Calculated properties

* amorphous SiO2 with 4.1 OH/nm², reaction [C5H9O2]* + Ru(EtCp)2 → EtCp* + [C5H9O2]Ru(EtCp) (Ru(EtCp)2 = bis(ethylcyclopentadienyl)ruthenium) at a full inhibitor layer of pivalic acid (bound by tBuCOOH + OH* → C5H9O2* + H2O; 2.8 per nm²), less one molecule per cell,, 10 Pa gas pressure, 1.45 nm² cell: transition-state theory on ωB97M-V//r²SCAN+rVV10 (remark: not checked against measurements; from a constrained structure, not a true saddle; one patch of a glass that a learned potential made; the final products' energy is unknown; the slab has a lower form; with estimated vibrations) log10 of the net rate per site in s⁻¹ at 150 °C, ignoring competing reactions -53.8, log10 of the net rate per site in s⁻¹ at 250 °C, ignoring competing reactions -44.2, log10 of the net rate per site in s⁻¹ at 350 °C, ignoring competing reactions -37.6
* clean Mo(110) surface, reaction MoCl5 → MoCl4* + Cl* at a full inhibitor layer of benzaldehyde (bound by benzaldehyde → C7H5O* + ½ H2; 2.0 per nm²), 10 Pa gas pressure, 1.54 nm² cell: transition-state theory on rev-vdW-DF2//r²SCAN+rVV10 (remark: not checked against measurements; an upper limit; other bonds change too; the inhibitors move aside, over an unknown barrier; with estimated vibrations) log10 of the net rate per site in s⁻¹ at 250 °C, ignoring competing reactions 4.1, log10 of the net rate per site in s⁻¹ at 400 °C, ignoring competing reactions 4.1, log10 of the net rate per site in s⁻¹ at 550 °C, ignoring competing reactions 4.0
* OH/NH-covered β-Si3N4(0001), with 6.0 OH nm⁻² and 6.0 NH nm⁻², reaction O-H* + Ru(EtCp)2 → O-Ru(EtCp)* + EtCpH (Ru(EtCp)2 = bis(ethylcyclopentadienyl)ruthenium) at a full inhibitor layer of (dimethylamino)trimethylsilane (bound by SiMe3(NMe2) + H* → SiC3H9* + C2H7N; 2.0 per nm²), 10 Pa gas pressure, 1.50 nm² cell: transition-state theory on HSE06-D3(BJ)//r²SCAN+rVV10 (remark: not checked against measurements; an unconfirmed saddle; the slab has a lower form; with estimated vibrations) log10 of the net rate per site in s⁻¹ at 150 °C, ignoring competing reactions -37.7, log10 of the net rate per site in s⁻¹ at 250 °C, ignoring competing reactions -30.8, log10 of the net rate per site in s⁻¹ at 350 °C, ignoring competing reactions -26.0
* amorphous Al2O3 with 7.2 OH/nm², reaction O-H* + AlMe3 → O-AlMe2* + CH4 (AlMe3 = trimethylaluminium) at a full inhibitor layer of (dimethylamino)trimethylsilane (bound by SiMe3(NMe2) + H* → SiC3H9* + C2H7N; 2.7 per nm²), less one molecule per cell,, 10 Pa gas pressure, 1.11 nm² cell: transition-state theory on optB88-vdW//r²SCAN+rVV10 (remark: not checked against measurements; one patch of a glass that a learned potential made; the slab has a lower form; with estimated vibrations) log10 of the net rate per site in s⁻¹ at 150 °C, ignoring competing reactions 4.5, log10 of the net rate per site in s⁻¹ at 250 °C, ignoring competing reactions 4.4, log10 of the net rate per site in s⁻¹ at 350 °C, ignoring competing reactions 4.4